PBE+SOC gives a two-dimensional crystal of MoSeTe a calculated band gap Eg of 1.23 eV. HSE06+D3(BJ)-ATM gives monoclinic LaScNb2O8 (Cm) a calculated band gap Eg of 4.41 eV. DFT-PBEsol predicts that tetragonal Mn6AgZnN2 (P4/mmm) has a calculated band gap Eg of 0.00 eV. DFT-PBEsol gives rhombohedral Pb3CdS4 (R-3m) a calculated band gap Eg of 0.50 eV. HSE06@PBE gives monoclinic ordered Ba0.5Sr0.5ZnNF (P2_1/m) (2/2 superlattice) a calculated band gap Eg of 2.38 eV. DFT-PBE predicts that rhombohedral ordered K0.5Li0.5Ta0.5Nb0.5O3 (R3) (2/2 superlattice) has a calculated band gap Eg of 2.68 eV. GW (G₀W₀@PBE) predicts that orthorhombic ordered In0.5Ga0.25Al0.25As (Pmm2) has a calculated band gap Eg of 0.93 eV. DFT-PBE predicts that trigonal ordered Ba0.5Sr0.5PtAs (P-3m1) (1/1 superlattice) has a calculated band gap Eg of 0.00 eV.